## near-interface O interstitial at Al₂O₃ on Al₀.₂₅Ga₀.₇₅N(0001), 0.5 Å into the Al0.25Ga0.75N from interface 1, the Ga face, (0001), of Al0.25Ga0.75N against Al2O3, bonded to 1 Al + 3 Ga at charge +2, bonded to 1 Al + 2 Ga at charge -2
r²SCAN results
remark: one site in one model; a metastable level in HSE06; includes a wider rearrangement of the stack; the defect moves or rebonds away from this site; its depth differs with its charge; the same calculation in HSE06 missed its lab check
transition level above valence band of Al0.25Ga0.75N (-1/-2): 2.43 eV

## vacant Al site near the interface of SiO₂ on both polar faces of Al₀.₂₅Ga₀.₇₅N, site 5.8 Å inside Al₀.₂₅Ga₀.₇₅N from interface 1, where the metal face (0001) of Al₀.₂₅Ga₀.₇₅N meets SiO₂, with 4 N nearest neighbours
HISS results
remark: one site in one model; not converged with the cell's size; the same calculation in HSE06 missed its lab check
transition level above valence band of Al0.25Ga0.75N (-1/-2): 2.32 eV

## an N dangling bond (backed by two Si) with O in place of the N near the interface of Si3N4 on the polar faces of Al0.25Ga0.75N, 1.8 Å into the amorphous Si3N4 from interface 2, the N face, (000-1), of Al0.25Ga0.75N against Si3N4
HSE06 results
remark: one site in one model; a metastable level; a nearby site is lower; a lower state of another sort isn't counted; the defect moves or rebonds away from this site; this method missed its lab check
transition level above valence band of Al0.25Ga0.75N (-1/-2): 2.35 eV

## missing aluminum atom near the interface of Al₀.₂₅Ga₀.₇₅N coherently grown on GaN(0001), interface 1 (Ga-polar (0001) GaN vs Al₀.₂₅Ga₀.₇₅N), 1.6 Å into Al₀.₂₅Ga₀.₇₅N, 4 N nearest neighbours
HSE06 results
remark: one site in one model; the defect moves or rebonds away from this site; this method missed its lab check
transition level above valence band of Al0.25Ga0.75N (+3/0): 1.09 eV
transition level below conduction band of Al0.25Ga0.75N (+3/0): 2.63 eV